Relaxed structures from a DFT study of an extra Cl atom in amorphous Ti37Al27C36

They can include metastable forms, forms that only their symmetry keeps from distorting, and reference structures, such as a clean host or a free molecule. Many lattices were held, and may come from another functional. Learned potentials proposed many of the starting structures, and made any amorphous part.

A cell of the glass with one added Cl atom (30 Al, 40 C, 1 Cl and 40 Ti atoms), relaxed in r2SCAN:
111
Lattice="11.2865 0.076 -0.1078 0.0751 11.1126 0.0638 -0.1044 0.0649 10.8659" pbc="T T T"
Ti 1.346 2.272 0.081
C 4.387 5.017 0.102
Ti 2.174 9.245 0.063
Cl 1.04 4.658 0.361
C 6.495 9.627 0.374
Ti 9.369 1.413 0.599
Ti 9.953 4.465 0.605
Al 3.234 6.725 0.6
Ti 6.446 0.531 0.726
Ti 6.654 5.007 0.677
C 10.041 10.595 0.699
Al 3.392 0.522 1
C 1.283 7.501 1.01
Ti 10.668 8.559 1.017
C 4.69 4.354 1.329
C 6.957 6.799 1.513
Al 7.553 8.632 1.709
Ti 4.574 9.216 1.858
Al 3.262 2.998 2.023
C 10.259 3.008 1.998
Ti 0.653 10.878 1.999
C 2.667 10.082 2.092
C 8.109 1.198 2.194
Al 8.738 6.174 2.206
Al 8.095 3.261 2.282
Ti 1.35 5.832 2.4
C 3.198 6.511 2.561
Ti 9.122 10.424 2.627
Al 0.854 2.751 2.863
C 10.971 9.27 2.935
Ti 1.837 8.398 3.026
Al 4.963 1.214 3.086
Ti 5.498 3.908 3.134
C 4.031 7.516 3.101
Ti 6.2 7.121 3.54
C 0.709 0.806 3.643
Ti 9.97 1.623 3.555
Ti 10.122 4.47 3.807
Al 10.598 7.595 3.934
Ti 2.716 11.073 4.039
Ti 7.434 1.422 4.145
C 8.934 6.427 4.156
C 1.11 6.594 4.224
Al 6.098 10.109 4.16
C 8.68 3.124 4.444
Ti 3.544 5.896 4.519
Al 3.265 3.054 4.604
C 5.723 5.412 4.618
C 9.01 10.97 4.581
Ti 11.129 10.18 4.796
Ti 4.032 8.591 4.976
C 1.985 9.383 5.01
Al 1.16 4.743 5.064
Ti 7.694 4.975 5.159
C 6.195 8.375 5.239
Al 0.81 1.712 5.373
Ti 8.239 8.367 5.496
C 4.506 10.469 5.609
C 2.721 1.489 5.746
C 10.492 8.274 5.926
Ti 4.885 1.27 5.987
Al 5.256 4.051 5.991
C 10.745 4.753 5.994
Ti 1.433 7.623 5.957
Al 9.764 6.409 6.086
Ti 9.915 2.912 6.348
C 3.588 7.091 6.291
Al 8.373 0.115 6.352
Ti 5.725 6.757 6.436
Ti 2.684 10.524 6.718
C 7.91 6.474 6.781
Al 7.238 2.657 6.929
Ti 5.996 9.672 6.936
Al 2.957 5.388 7.081
C 2.946 1.464 7.17
Al 11.193 0.498 7.303
C 8.042 9.574 7.426
Ti 10.023 9.238 7.72
Al 0.152 5.096 7.905
Al 1.307 2.719 8.044
Al 4.029 2.986 8.027
Ti 8.154 5.03 8.3
C 1.549 6.55 8.276
Ti 3.622 7.753 8.342
Al 7.503 7.794 8.278
Al 1.282 8.74 8.313
C 5.574 8.239 8.378
Al 9.04 1.214 8.565
Al 5.994 1.022 8.733
C 2.919 9.743 8.756
Al 5.298 5.182 9.002
Ti 2.761 0.711 9.169
Al 10.261 3.299 9.204
C 9.978 5.402 9.295
Ti 2.656 4.853 9.523
C 2.656 2.815 9.605
C 7.001 6.044 9.603
C -0.032 8.912 9.717
Ti 4.835 9.907 9.716
C 9.972 8.349 9.805
C 7.687 0.952 9.984
Ti 0.313 6.793 10.025
Al 11.149 10.996 9.984
Al 7.399 2.976 10.051
Ti 8.299 9.936 10.201
C 4.628 0.781 10.255
Ti 8.702 6.881 10.494
Ti 4.473 2.838 10.614
Ti 5.921 7.669 10.561
C 1.495 0.348 10.84
C 3.988 8.379 10.864

A cell of the glass with one added Cl atom (30 Al, 40 C, 1 Cl and 40 Ti atoms), relaxed in r2SCAN:
111
Lattice="11.2547 -0.2421 0.0529 -0.2423 11.3193 0.2202 0.0517 0.2274 10.7646" pbc="T T T"
Ti 7.401 -0.033 0.14
C 9.198 1.54 0.5
C 7.923 5.762 0.478
C 9.373 6.009 0.52
Ti -0.033 2.467 0.724
Ti 8.693 3.805 0.711
Al 3.187 1.752 0.802
Al 11.091 5.033 0.81
Ti 9.829 10.801 0.801
Al 3.902 6.295 1.025
C 8.623 9.059 0.993
Ti 5.733 8.653 1.1
Ti 6.137 2.151 1.2
Al 1.338 10.969 1.324
Al 2.969 8.827 1.687
C 5.849 10.561 1.848
Al 2 4.07 1.862
C 0.06 0.691 1.966
Ti 6.31 5.414 2.021
Al 1.463 6.811 2.045
Ti 8.487 7.122 2.008
C 9.55 9.053 2.127
C 6.67 0.366 2.317
C 7.49 3.384 2.292
C 6.633 7.637 2.68
Ti 4.008 11.001 2.729
Ti 8.704 1.411 2.802
Ti 7.574 9.716 2.912
Ti 4.2 3.075 3.03
C 10.847 1.289 3.056
C 6.319 3.412 3.118
Al 10.745 7.854 3.335
Ti 1.728 1.407 3.364
Al 4.839 7.914 3.487
Al 11.079 5.072 3.565
Al 3.603 5.666 3.568
C 9.462 6.35 3.723
C 3.928 1.217 3.832
Ti 10.216 10.463 3.755
Ti 8.48 4.365 3.902
Al 1.648 9.883 3.941
Ti 6.256 1.366 4.191
C 3.164 0.126 4.432
C 8.531 2.328 4.74
Ti 7.298 7.291 4.657
Ti 10.704 2.37 4.798
Al 1.925 4.026 4.775
C 8.412 10.589 4.823
Ti 5.899 4.425 4.928
C 8.316 9.156 4.88
C 3.877 4.207 4.982
Al 1.848 7.301 5.001
C 1.505 2.188 5.286
C 5.417 8.408 5.308
C 7.686 5.207 5.643
Ti 3.885 9.804 5.613
Ti 3.624 1.984 5.723
Al 9.402 6.322 5.763
Ti 4.378 6.698 6.004
Ti 6.704 9.988 5.962
C 5.758 0.421 6.072
Ti 8.66 0.831 6.144
Ti 1.457 0.301 6.173
Al -0.038 5.008 6.214
C 6.226 7.863 6.395
Cl 10.901 9.348 6.402
Al 6.165 2.37 6.63
C 10.521 1.472 6.79
Ti 8.61 3.669 6.769
Al 4.272 4.212 7.105
C 5.04 10.64 7.144
Ti 8.437 8.407 7.178
Ti 1.153 2.836 7.299
Ti 6.707 5.913 7.376
C 2.768 1.281 7.536
Al 2.023 5.634 7.49
Al 2.621 8.253 7.464
C 0.02 1.025 7.681
C 7.752 1.953 7.697
Ti -0.079 7.503 7.763
C 8.196 10.405 7.909
Al 3.273 10.773 8.091
Ti 6.626 0.173 8.289
Ti 5.562 8.668 8.258
C 7.829 4.684 8.484
Ti 10.343 10.215 8.638
C 7.293 7.496 8.689
Al 4.072 2.129 8.818
Al 10.924 4.415 8.948
Al 4.136 6.19 8.853
Ti 9.574 1.821 9.01
C 8.963 4.084 9.03
C 9.812 8.221 9.012
Ti 1.458 0.968 9.221
Ti 6.879 2.94 9.238
C 8.548 11.091 9.219
Ti 8.923 6.308 9.272
C 0.457 2.873 9.431
Al 1.568 9.481 9.631
Ti 7.956 9.157 9.806
C 5.62 1.37 9.906
Al 2.138 3.95 9.86
Al 1.59 6.782 9.895
C 6.008 9.925 9.975
Al 3.788 8.434 10.074
Al 6.368 6.532 10.19
C 0.221 10.54 10.517
C 8.031 2.204 10.721
Ti 4.314 11.052 10.668
Al 4.654 4.267 10.809
Ti 10.546 8.206 10.939

A cell of the glass after its guest was taken out (30 Al, 40 C and 40 Ti atoms), relaxed in r2SCAN:
110
Lattice="11.2547 -0.2421 0.0529 -0.2423 11.3193 0.2202 0.0517 0.2274 10.7646" pbc="T T T"
Ti 7.499 -0.057 0.185
C 9.249 1.535 0.493
C 7.93 5.771 0.516
C 9.376 6.025 0.541
Ti -0.003 2.463 0.708
Ti 8.699 3.813 0.708
Al 3.186 1.779 0.774
Al 11.093 5.025 0.765
Ti 9.907 10.789 0.77
Al 3.882 6.295 1.048
C 8.674 9.083 1.028
Ti 5.721 8.69 1.117
Ti 6.13 2.105 1.192
Al 1.394 10.941 1.289
Al 2 4.095 1.835
Al 2.962 8.798 1.799
C 0.145 0.667 1.945
C 5.853 10.64 1.855
Ti 6.319 5.422 2.024
Ti 8.486 7.152 2.019
Al 1.391 6.822 2.069
C 9.586 9.078 2.168
C 7.476 3.393 2.273
C 6.757 0.377 2.363
Ti 8.707 1.461 2.74
C 6.618 7.655 2.693
Ti 3.995 10.995 2.745
C 10.858 1.268 3.006
Ti 4.205 3.127 3.01
Ti 7.584 9.731 2.958
C 6.322 3.425 3.127
Ti 1.734 1.441 3.347
Al 10.978 4.977 3.493
Al 10.663 7.847 3.521
Al 4.847 7.974 3.526
Al 3.581 5.724 3.623
C 9.388 6.304 3.713
Ti 10.243 10.482 3.746
C 3.935 1.276 3.795
Ti 8.419 4.324 3.929
Al 1.621 9.875 4.125
Ti 6.264 1.391 4.214
C 3.156 0.205 4.402
C 8.533 2.282 4.725
Al 1.902 4.024 4.73
Ti 7.261 7.257 4.679
Ti 10.696 2.331 4.781
Ti 5.868 4.453 4.941
C 8.367 9.067 4.931
C 8.515 10.48 4.909
C 3.855 4.2 4.971
Al 1.457 6.914 5.019
C 1.51 2.188 5.277
C 5.403 8.458 5.357
Ti 4.019 10.018 5.591
Ti 3.627 2.017 5.713
C 7.662 5.215 5.678
Al 9.424 6.334 5.743
Ti 6.748 9.965 6.027
Ti 1.548 0.253 6.148
C 5.752 0.402 6.097
Ti 8.7 0.797 6.144
Ti 4.253 6.845 6.059
Al 11.18 4.683 6.249
C 6.189 7.876 6.439
Al 6.168 2.378 6.649
C 10.547 1.445 6.769
Ti 8.604 3.69 6.791
Al 2.028 8.765 6.762
Al 4.234 4.271 7.095
Ti 8.455 8.376 7.203
C 5.109 10.648 7.24
Ti 1.125 2.791 7.279
Ti 6.686 5.923 7.395
C 2.808 1.254 7.53
Al 1.995 5.672 7.502
C 0.047 0.933 7.627
C 7.782 1.955 7.689
Ti 11.126 7.163 7.748
C 8.246 10.382 7.931
Al 3.314 10.733 8.141
Ti 6.708 0.182 8.331
Ti 5.62 8.69 8.351
C 7.818 4.695 8.505
Ti 10.357 10.199 8.631
C 7.3 7.487 8.733
Al 4.1 2.13 8.79
Al 10.922 4.387 8.926
Al 4.105 6.24 8.884
Ti 9.594 1.804 8.994
C 9.846 8.205 8.951
C 8.956 4.094 9.052
Ti 1.484 0.954 9.212
Ti 6.915 2.935 9.254
Ti 8.934 6.307 9.29
Al 1.441 9.32 9.34
C 8.597 11.075 9.252
C 0.467 2.847 9.4
Al 2.143 3.935 9.826
Ti 8.017 9.138 9.845
C 5.655 1.386 9.895
Al 1.581 6.737 9.888
C 6.102 9.951 10.027
Al 3.684 8.476 10.093
Al 6.37 6.528 10.218
C 0.302 10.475 10.455
C 8.069 2.183 10.733
Ti 4.415 11.08 10.7
Al 4.682 4.285 10.768
Ti 10.579 8.197 10.934

A cell of the glass after its guest was taken out (30 Al, 40 C and 40 Ti atoms), relaxed in r2SCAN:
110
Lattice="11.2547 -0.2421 0.0529 -0.2423 11.3193 0.2202 0.0517 0.2274 10.7646" pbc="T T T"
Al 4.575 4.064 0.135
Ti 7.477 -0.058 0.198
C 9.24 1.505 0.541
C 7.947 5.751 0.565
C 9.399 5.992 0.593
Al 3.236 1.748 0.834
Ti -0.014 2.452 0.771
Ti 8.722 3.789 0.764
Al 11.117 5.001 0.845
Al 3.969 6.498 0.835
Ti 9.932 10.777 0.772
C 8.715 9.061 1.047
Ti 5.782 8.667 1.132
Ti 6.171 2.131 1.236
Al 1.423 10.917 1.348
Al 3.027 8.801 1.584
Al 2.036 4.069 1.875
C 5.892 10.562 1.881
C 0.161 0.67 1.969
Ti 6.307 5.431 2.048
Al 1.495 6.804 2.091
Ti 8.508 7.14 2.055
C 9.614 9.072 2.186
C 6.717 0.363 2.347
C 7.506 3.365 2.338
C 6.647 7.641 2.728
Ti 4.06 10.94 2.804
Ti 8.736 1.359 2.888
C 10.899 1.266 3.046
Ti 7.603 9.721 2.996
Ti 4.234 3.104 3.072
C 6.341 3.413 3.17
Ti 1.773 1.441 3.363
Al 10.747 7.807 3.389
Al 3.645 5.729 3.547
Al 11.027 5.004 3.578
Al 4.866 8.027 3.559
C 3.956 1.235 3.847
C 9.429 6.333 3.772
Ti 10.269 10.458 3.777
Ti 8.453 4.314 3.958
Al 1.732 9.848 4.07
Ti 6.264 1.332 4.243
C 3.158 0.171 4.446
Ti 7.298 7.217 4.711
C 8.585 2.338 4.8
Ti 10.769 2.337 4.828
Al 1.939 4.042 4.765
C 8.408 10.681 4.791
C 3.872 4.274 4.999
Ti 5.894 4.443 4.976
C 8.561 9.225 4.996
Al 1.495 6.999 5.13
C 1.557 2.195 5.301
C 5.477 8.444 5.403
Ti 4.074 9.986 5.616
C 7.7 5.214 5.701
Ti 3.633 2.004 5.761
Al 9.475 6.335 5.793
Al 10.906 8.909 5.888
Ti 6.82 9.983 6.041
Ti 1.526 0.232 6.134
C 5.777 0.381 6.136
Ti 4.307 6.806 6.065
Ti 8.747 0.828 6.188
Al -0.029 4.926 6.26
C 6.286 7.888 6.477
Al 6.174 2.358 6.689
C 10.608 1.44 6.815
Ti 8.601 3.683 6.811
Al 2.169 8.677 7.035
Al 4.264 4.281 7.164
Ti 1.185 2.78 7.328
Ti 8.496 8.356 7.262
C 5.14 10.617 7.277
Ti 6.721 5.924 7.423
Al 2.037 5.664 7.542
C 2.823 1.273 7.603
C 0.095 0.928 7.673
C 7.799 1.941 7.724
Ti -0.101 7.369 7.792
C 8.306 10.368 7.958
Al 3.328 10.786 8.119
Ti 6.735 0.157 8.356
Ti 5.61 8.662 8.395
C 7.83 4.681 8.55
Ti 10.471 10.12 8.648
C 7.301 7.481 8.783
Al 4.137 2.133 8.868
Al 4.097 6.387 8.893
Ti 9.628 1.792 9.029
Al 10.945 4.38 8.978
C 8.973 4.078 9.081
C 9.87 8.171 9.055
Ti 1.491 0.954 9.27
Ti 6.919 2.915 9.288
Ti 8.953 6.29 9.346
C 8.658 11.051 9.261
C 0.471 2.842 9.458
Al 1.932 9.387 9.834
Al 2.143 3.899 9.9
Ti 8.048 9.133 9.873
C 5.672 1.331 9.955
Al 1.655 6.706 9.978
C 6.094 9.895 10.046
Al 6.398 6.426 10.215
C 0.356 10.458 10.474
Ti 4.391 11.012 10.739
C 8.083 2.183 10.76
Ti 10.658 8.18 10.966

A cell of the glass with one added Cl atom (30 Al, 40 C, 1 Cl and 40 Ti atoms), relaxed in r2SCAN:
111
Lattice="11.3664 -0.0949 0.0507 -0.0929 10.8277 -0.1301 0.0489 -0.1298 11.0507" pbc="T T T"
Al 0.538 8.87 -0.06
Al 2.643 10.417 -0.06
Al 2.916 7.537 -0.047
Al 9.873 7.12 0.058
Al 8.386 9.229 0.223
Al 6.534 0.659 0.29
C 10.336 1.526 0.315
Al 2.192 2.267 0.509
C 5.586 2.257 1.101
Al 4.845 8.954 1.072
Ti 7.031 3.845 1.195
Al 9.624 4.98 1.315
Al 8.73 1.303 1.59
Ti 0.621 6.69 1.618
C 5.622 5.244 1.686
Ti 7.129 6.953 1.651
Ti 11.104 -0.087 1.93
Ti 4.347 0.644 1.946
Ti 10.969 2.732 2.037
C 0.161 8.815 1.97
Ti 4.283 3.535 2.071
Ti 2.282 9.075 2.225
Ti 3.912 6.533 2.361
Ti 6.974 10.02 2.37
Al 1.844 4.454 2.541
C 5.918 8.247 2.618
C 9.109 10.457 2.642
Ti 9.587 8.371 2.73
C 11.188 4.794 2.79
Al 2.131 1.706 2.925
Al 6.349 2.17 3.105
C 1.883 7.09 3.186
C 0.206 1.431 3.372
C 2.915 10.743 3.425
C 5.763 0.389 3.512
Al 8.588 3.313 3.502
Ti 6.06 5.087 3.66
Al 8.779 5.978 3.735
C 10.281 4.35 3.898
C 8.509 9.901 3.891
Al 0.47 8.504 4.037
Ti 4.638 9.489 3.977
C 4.994 3.363 4.142
C 4.571 6.473 4.312
C 2.529 9.717 4.396
Ti 9.71 0.901 4.494
Ti 0.59 5.971 4.494
C 10.162 7.312 4.533
Ti 7.038 7.933 4.525
Ti 4.226 1.462 4.702
Ti 0.612 3.106 4.661
Ti 1.046 0.227 4.877
Ti 3.283 4.469 4.867
Ti 2.88 7.603 4.928
C 8.069 2.141 5.032
C 4.966 7.684 5.103
Ti 6.936 0.093 5.26
C 7.355 5.78 5.283
C 10.55 4.425 5.419
Ti 6.409 3.285 5.733
Ti 9.562 9.115 5.683
C 2.107 1.734 5.819
C 2.015 5.971 5.971
C 5.012 -0.074 6.126
Ti 5.286 5.944 6.233
C 10.702 0.125 6.271
C 2.036 3.091 6.268
Ti 9.777 6.199 6.299
C 7.399 9.011 6.281
C 7.817 1.655 6.434
C 7.429 4.925 6.508
C 3.215 5.645 6.616
Ti 9.245 3.343 6.728
Ti 5.308 8.806 6.789
Ti 3.158 0.119 6.942
Al 0.857 7.615 6.896
Ti 0.335 1.868 7.147
Ti 0.808 4.695 7.207
Ti 7.581 7.181 7.356
C 8.285 9.325 7.427
Al 9.089 0.452 7.461
Al 5.773 1.388 7.53
C 8.378 5.124 7.537
Al 0.321 10.082 7.532
Ti 3.454 3.392 7.882
C 10.989 6.407 7.977
C 5.656 6.804 8.071
C 10.635 3.335 8.351
C 3.787 1.4 8.486
Ti 6.375 4.805 8.523
Ti 3.657 6.088 8.605
Al 2.582 8.765 8.62
Ti 9.85 8.25 8.657
C 1.947 4.734 9.036
Ti 9.681 5.167 9.005
Al 7.286 9.843 9.065
Al 1.922 1.091 9.221
Al 4.531 10.54 9.163
C 6.377 0.721 9.38
Al 9.68 1.979 9.511
C 4.612 4.287 9.569
Ti 0.851 6.437 9.592
Al 5.235 8.077 9.55
Cl 7.911 3.369 10.006
Ti 0.51 3.592 9.958
Al 7.612 6.848 10.01
Al 10.585 10.581 10.04
Ti 4.855 2.305 10.156
Al 2.927 4.573 10.837
C 10.945 5.21 10.86
Al 5.292 5.699 10.912

A cell of the glass after its guest was taken out (30 Al, 40 C and 40 Ti atoms), relaxed in r2SCAN:
110
Lattice="11.3664 -0.0949 0.0507 -0.0929 10.8277 -0.1301 0.0489 -0.1298 11.0507" pbc="T T T"
Al 2.939 7.542 -0.072
Al 2.732 10.413 -0.079
Al 9.931 7.195 0
Al 8.051 8.991 0.075
Al 6.666 0.832 0.247
C 10.397 1.53 0.443
Al 2.181 2.248 0.527
Ti 7.08 3.867 1.001
C 5.573 2.291 1.067
Al 4.838 8.959 1.091
Al 9.588 4.996 1.177
Ti 0.622 6.712 1.58
Al 8.734 1.325 1.678
C 5.617 5.253 1.688
Ti 7.078 6.954 1.697
C 0.113 8.807 1.847
Ti 11.104 -0.05 1.927
Ti 4.375 0.664 1.937
Ti 4.296 3.574 2.034
Ti 10.957 2.773 2.094
Ti 2.256 9.111 2.206
Ti 3.91 6.549 2.37
Ti 6.966 10.026 2.354
Al 1.832 4.463 2.535
C 5.887 8.26 2.657
Ti 9.547 8.391 2.692
C 9.111 10.459 2.652
C 11.168 4.83 2.781
Al 2.145 1.735 2.945
Al 6.337 2.198 3.025
C 1.867 7.139 3.177
C 0.214 1.438 3.384
C 3.037 -0.064 3.525
C 5.793 0.417 3.515
Al 8.567 3.321 3.552
Ti 6.097 5.078 3.64
Al 8.807 5.98 3.701
C 10.282 4.356 3.894
C 8.502 9.897 3.891
Al 0.435 8.513 3.966
Ti 4.658 9.506 3.992
C 5.001 3.372 4.12
C 4.564 6.452 4.322
C 2.587 9.769 4.4
Ti 9.734 0.884 4.494
Ti 0.577 5.988 4.472
C 10.17 7.312 4.533
Ti 7.036 7.897 4.543
Ti 4.26 1.472 4.7
Ti 0.601 3.11 4.678
Ti 3.29 4.488 4.849
Ti 1.062 0.217 4.872
Ti 2.865 7.64 4.935
C 8.135 2.116 5.102
C 4.956 7.666 5.109
Ti 6.968 0.091 5.273
C 7.397 5.819 5.336
C 10.555 4.421 5.426
Ti 6.46 3.276 5.695
Ti 9.559 9.098 5.669
C 2.119 1.733 5.825
C 2.014 5.971 5.958
C 5.052 -0.092 6.113
C 10.716 0.099 6.243
Ti 5.298 5.925 6.244
C 1.996 3.084 6.271
Ti 9.714 6.158 6.298
C 7.414 8.981 6.287
C 7.82 1.635 6.497
C 7.459 4.909 6.53
C 3.21 5.635 6.616
Ti 9.249 3.306 6.771
Ti 5.326 8.774 6.804
Ti 3.182 0.052 6.896
Al 0.844 7.579 6.889
Ti 0.327 1.836 7.213
Ti 0.788 4.683 7.179
Ti 7.575 7.164 7.436
C 8.302 9.309 7.414
Al 9.173 0.465 7.491
Al 5.77 1.411 7.49
Al 0.379 10.047 7.467
C 8.351 5.072 7.621
Ti 3.382 3.339 7.876
C 10.951 6.382 7.972
C 5.642 6.768 8.073
C 3.793 1.349 8.435
C 10.578 3.237 8.389
Ti 6.351 4.668 8.521
Ti 3.67 6.066 8.608
Ti 9.877 8.295 8.643
Al 2.623 8.743 8.583
C 1.929 4.7 9.01
Ti 9.705 5.055 9.042
Al 7.305 9.978 8.991
Al 4.586 10.481 9.107
Al 1.968 1.069 9.207
C 6.371 0.813 9.347
C 4.553 4.224 9.532
Ti 0.876 6.43 9.549
Al 5.499 7.991 9.638
Ti 0.5 3.514 9.93
Al 10.665 0.126 9.972
Ti 4.8 2.258 10.137
Al 7.676 6.344 10.161
Al 9.177 2.585 10.426
Al 2.861 4.566 10.832
Al 0.574 8.872 10.842
C 11.046 5.274 10.861
Al 5.244 5.592 10.903

A cell of the glass with one added Cl atom (30 Al, 40 C, 1 Cl and 40 Ti atoms), relaxed in r2SCAN:
111
Lattice="11.3664 -0.0949 0.0507 -0.0929 10.8277 -0.1301 0.0489 -0.1298 11.0507" pbc="T T T"
Al 2.711 7.566 -0.029
Al 0.127 8.775 -0.023
Al 2.379 10.387 -0.004
Al 6.473 0.854 0.205
C 10.332 1.855 0.19
Al 8.708 9.193 0.217
Al 9.322 3.946 0.368
Al 9.613 6.694 0.363
Al 2.17 2.356 0.633
Ti 6.805 3.781 0.931
Al 4.75 8.979 1.048
C 5.437 2.268 1.241
Al 8.752 1.39 1.394
Ti 7.005 6.983 1.6
C 5.551 5.277 1.718
Ti 0.676 6.724 1.714
Ti 11.168 0.01 1.789
Ti 4.297 0.668 1.96
Ti 11.089 2.888 1.997
C 0.248 8.945 2.073
Ti 4.287 3.58 2.216
Ti 2.287 9.085 2.319
Ti 6.939 10.013 2.303
Ti 3.981 6.614 2.448
C 9.069 10.474 2.361
Al 1.949 4.533 2.639
C 5.864 8.302 2.581
C -0.004 4.999 2.734
Ti 9.663 8.472 2.66
Al 2.222 1.842 3.116
Al 8.629 3.455 3.135
C 0.244 1.464 3.209
Al 6.446 2.202 3.152
Al 9.007 6.032 3.284
C 1.948 7.114 3.257
C 5.79 0.403 3.478
C 2.978 -0.063 3.676
C 10.354 4.395 3.708
Ti 6.211 5.122 3.683
C 8.51 9.952 3.713
Ti 4.618 9.552 4.036
Ti 9.571 1.029 4.111
C 5.121 3.43 4.201
Al 0.516 8.513 4.186
C 4.799 6.599 4.341
Ti 0.648 5.968 4.519
C 10.137 7.329 4.463
Ti 6.995 7.799 4.521
C 2.449 9.712 4.49
Ti 4.357 1.525 4.692
C 8.034 2.253 4.7
Ti 0.443 3.022 4.708
Ti 0.92 0.287 4.825
Ti 3.194 4.166 5.015
Ti 2.937 7.559 5.016
Ti 6.971 0.142 5.201
C 5.004 7.749 5.207
C 10.545 4.452 5.285
C 7.373 5.633 5.599
Ti 9.459 9.158 5.561
C 2.315 1.933 5.678
Ti 6.621 3.407 5.723
C 10.672 1.543 5.776
C 5.012 -0.077 6.077
C 2.048 5.912 6.063
Ti 9.589 6.109 6.098
C 10.461 0.193 6.226
Ti 5.281 5.928 6.297
C 7.419 9.046 6.263
C 1.803 3.103 6.352
Ti 9.393 3.159 6.385
C 3.297 5.53 6.593
Ti 3.083 0.044 6.808
Ti 5.376 8.886 6.827
C 7.813 4.904 6.873
Al 0.805 7.455 6.918
Al 5.246 1.633 7.169
Ti 0.562 4.676 7.169
Ti 0.449 1.819 7.35
Al 0.453 9.952 7.319
Cl 7.541 1.483 7.378
Ti 7.521 7.098 7.373
C 8.277 9.116 7.46
C 10.771 6.319 7.887
Al 9.5 -0.116 8.025
Ti 3.175 3.468 7.963
C 5.557 6.875 8.085
C 10.517 3.211 8.192
C 3.938 1.439 8.55
Ti 3.519 6.18 8.569
Ti 9.834 8.078 8.614
Al 2.526 8.836 8.652
Ti 6.332 4.625 8.751
Ti 9.362 4.937 8.755
C 1.752 4.742 8.96
Al 7.303 9.543 9.237
Al 2.144 1.127 9.251
Al 4.573 10.631 9.341
Al 9.393 2.036 9.418
C 4.377 4.477 9.529
Ti 0.588 6.311 9.596
Al 5.113 8.087 9.604
Ti 0.388 3.444 9.874
C 8.001 3.493 9.896
C 6.746 2.91 9.952
Al 7.532 6.793 9.992
Al 11.086 0.09 10.08
Ti 4.798 2.545 10.227
C 10.699 4.999 10.679
Al 2.714 4.633 10.809
Al 5.12 5.757 10.96

A cell of the glass with one added Cl atom (30 Al, 40 C, 1 Cl and 40 Ti atoms), relaxed in r2SCAN:
111
Lattice="11.3664 -0.0949 0.0507 -0.0929 10.8277 -0.1301 0.0489 -0.1298 11.0507" pbc="T T T"
Al 2.689 7.596 -0.055
Al 0.115 8.798 -0.078
Al 2.257 10.425 0.001
Al 8.517 9.173 0.092
Al 6.603 0.888 0.233
C 10.266 1.841 0.188
Al 9.592 6.727 0.286
Al 9.381 3.946 0.406
Al 2.192 2.377 0.476
Ti 6.857 3.805 0.962
Al 4.83 8.838 1.064
C 5.496 2.288 1.222
Al 8.789 1.402 1.543
Ti 0.613 6.697 1.645
Ti 7.035 6.962 1.569
C 5.547 5.236 1.723
Ti 4.381 0.599 1.79
Ti 11.203 -0.022 1.862
Ti 11.114 2.823 2.043
C 0.22 8.874 1.965
Ti 4.268 3.526 2.221
Ti 2.319 9.055 2.226
Ti 7.025 9.997 2.292
Ti 3.953 6.548 2.412
C 9.161 10.524 2.502
Al 1.968 4.556 2.59
C 5.965 8.253 2.617
Ti 9.632 8.466 2.613
Al 2.191 1.629 2.832
C 0.013 4.877 2.776
Al 6.386 2.161 3.069
Al 9.108 5.946 3.103
C 1.904 7.1 3.187
C 5.812 0.362 3.419
C 0.3 1.442 3.358
Al 8.638 3.34 3.393
C 2.955 10.731 3.453
Ti 6.229 5.084 3.673
C 10.377 4.323 3.804
C 8.574 9.949 3.765
Ti 4.696 9.469 3.925
Al 0.492 8.543 4.011
C 5.111 3.345 4.176
C 4.712 6.506 4.34
Ti 9.833 0.87 4.353
C 10.105 7.3 4.385
C 2.513 9.654 4.357
Ti 0.619 6.001 4.469
Ti 7.14 7.724 4.521
Ti 4.244 1.392 4.603
Ti 0.776 3.14 4.608
Ti 1.146 0.259 4.907
Ti 2.928 7.594 4.933
C 8.191 2.014 4.995
Ti 3.384 4.483 4.968
Ti 7.042 0.043 5.136
C 5.043 7.727 5.124
C 10.647 4.383 5.332
Ti 6.821 3.411 5.59
Ti 9.591 9.11 5.557
C 7.339 5.653 5.686
C 2.24 1.797 5.885
C 5.04 -0.064 6.007
Ti 9.611 6.03 6.029
C 1.952 6.06 6.021
C 10.703 0.199 6.236
C 7.497 8.977 6.2
C 2.027 3.171 6.304
Ti 5.233 6.035 6.322
C 7.77 1.613 6.444
Ti 9.385 3.152 6.526
C 3.182 5.845 6.611
Ti 5.443 8.886 6.759
C 7.965 4.885 6.871
Al 0.681 7.58 6.878
Ti 3.279 0.198 7.038
Cl 5.112 3.668 7.095
Ti 0.583 4.71 7.131
Ti 0.455 1.832 7.207
Ti 7.586 7.108 7.343
Al 9.086 0.375 7.446
C 8.36 9.177 7.385
Al 5.961 0.995 7.497
Al 0.319 10.053 7.454
C 10.733 6.349 7.862
C 5.646 6.915 8.129
C 10.549 3.21 8.206
Ti 2.953 3.319 8.186
C 4.114 1.381 8.566
Ti 9.796 8.199 8.648
Al 2.494 8.843 8.645
Ti 3.531 6.178 8.656
Ti 9.375 4.982 8.764
Ti 6.403 4.715 8.854
C 1.726 4.782 8.985
Al 7.337 9.929 9.025
Al 2.055 1.036 9.208
Al 9.301 2.075 9.383
C 4.358 4.492 9.645
Ti 0.571 6.362 9.552
Al 5.127 8.176 9.557
Al 4.524 10.645 9.605
C 6.821 2.928 9.949
Ti 0.377 3.477 9.854
Al 7.51 6.889 9.949
Al 10.88 0.059 10.047
C 8.042 3.594 9.952
Ti 4.881 2.577 10.247
C 10.722 5.038 10.694
Al 2.688 4.717 10.872
Al 5.116 5.825 10.992
